Relaxed structures from a DFT study of Al substituting for Si at the coincidence interface of C54 TiSi2(001) with Si-terminated 3C-SiC(111)

They can include metastable forms and reference structures, such as a clean host or a free molecule. Learned potentials proposed many of the starting structures, and made any amorphous part.

A slab (C28Si70Ti21, net moment 1 μB), relaxed in r2SCAN with the first 23 atoms held:
119
Lattice="7.1153 4.1324 0 -7.1577 4.1324 0 0 0 36.32" pbc="T T F"
Si 2.013 2.316 14.02
Si -1.06 2.913 13.993
Si 0.956 5.28 13.977
Si -2.12 5.855 14.02
Si -0.066 8.226 14.012
Si -4.133 3.515 14.056
Si 4.022 4.667 14.057
C -3.802 5.279 14.547
C 0.277 1.771 14.618
C -0.731 4.649 14.614
C -2.76 2.281 14.693
C 5.426 3.492 14.686
C 2.333 4.121 14.692
C 1.263 7.054 14.693
Ti -1.344 1.059 16.422
Si 0.933 2.021 16.514
Si -1.376 4.418 16.481
Ti 0.907 5.341 16.52
Si -3.173 2.805 16.6
Si 2.775 3.618 16.587
Si -6.112 3.726 16.58
Si -1.448 6.82 16.588
Ti -3.806 5.271 16.728
Si 2.006 2.318 6.502
Si -1.057 2.916 6.505
Si -4.112 3.499 6.5
Si 4.035 4.677 6.502
Si 0.969 5.273 6.504
Si -2.089 5.854 6.5
Si -0.063 8.226 6.503
C 0.304 1.733 7.103
C -2.753 2.316 7.103
C 5.397 3.494 7.098
C 2.332 4.092 7.1
C -0.728 4.682 7.11
C -3.79 5.271 7.102
C 1.302 7.046 7.101
Si 0.304 1.729 9.001
Si -2.756 2.318 8.999
Si 5.394 3.498 8.995
Si 2.331 4.09 8.998
Si -0.733 4.682 9.003
Si -3.792 5.273 8.999
Si 1.302 7.043 9
C -1.395 1.134 9.616
C 3.695 2.912 9.617
C 0.629 3.503 9.615
C -2.433 4.091 9.619
C -5.487 4.682 9.622
C 2.664 5.857 9.62
C -0.396 6.454 9.615
Si -1.398 1.134 11.507
Si 3.695 2.909 11.511
Si 0.625 3.494 11.501
Si -2.439 4.093 11.512
Si -5.484 4.683 11.516
Si 2.671 5.859 11.512
Si -0.405 6.46 11.501
C 1.986 2.336 12.121
C -1.083 2.905 12.113
C -4.131 3.482 12.143
C 0.964 5.272 12.117
C -2.089 5.87 12.121
C -0.07 8.229 12.126
C 4.029 4.672 12.152
Ti -0.23 3.201 18.558
Si -0.166 0.466 18.717
Si -2.612 1.712 18.68
Ti -4.9 3.177 18.683
Ti 4.454 3.219 18.679
Si 2.184 4.673 18.694
Si -0.289 5.939 18.739
Si 2.1 1.776 18.828
Si -2.562 4.629 18.83
Si -0.265 1.813 20.803
Ti -2.601 3.166 20.85
Si -0.194 4.579 20.808
Ti 2.147 3.23 20.854
Si -4.971 4.564 20.863
Si 4.58 4.582 20.864
Si 2.089 5.942 20.858
Si -2.637 5.969 20.866
Ti -0.246 7.334 20.861
Ti 0.968 1.137 22.968
Si -1.364 2.538 22.978
Si 3.363 2.521 22.975
Si -3.824 3.865 22.986
Si 0.916 3.868 22.978
Si 5.686 3.867 22.978
Ti -1.419 5.253 22.973
Ti 3.332 5.268 22.991
Si 0.986 6.657 22.976
Ti -1.408 1.124 25.099
Si -3.755 2.534 25.136
Si 0.978 2.546 25.099
Si -6.202 3.851 25.096
Si -1.468 3.855 25.127
Si 3.317 3.864 25.092
Ti -3.79 5.271 25.107
Ti 0.937 5.268 25.116
Si -1.385 6.647 25.115
Si -0.081 0.596 27.163
Si 2.102 1.793 27.226
Ti 4.485 3.13 27.209
Si 2.123 4.55 27.215
Si -2.6 1.726 27.265
Ti -4.972 3.202 27.317
Ti -0.243 3.204 27.3
Si -2.608 4.581 27.294
Si -0.33 5.879 27.257
Si 0.167 7.457 29.084
Si -4.218 4.891 29.259
Si 2.44 5.719 29.263
Ti -2.446 3.014 29.393
Ti 2.236 3.192 29.378
Ti -1.848 5.937 29.422
Si -0.1 1.798 29.498
Si 4.677 4.483 29.455
Si -0.06 4.167 29.826
